Simulation summary

Task: estimate the HSE06+D3(BJ) result for W_Hf near the a-HfO2/monolayer WS2 interface (5.7 Å into the amorphous HfO2 from interface 1, at a site bonded to 6 O) (remark: one site in one model; one charge is only metastable; this method missed its lab check).
Answer: vertical level above valence band of monolayer WS2 (charge 0 to +1) 1.26 eV, relaxation energy after the vertical transition (charge 0 to +1) 1.05 eV and mass-weighted displacement ΔQ between the charge states (+1/0) 3.1 amu^½ Å